We ran DFT-r2SCAN on an Al_Ru× center in tetragonal Al3 Ru2 (space group I4/mmm) (Al-rich limit, 25-atom supercell) and found that its E_form is -0.18 eV.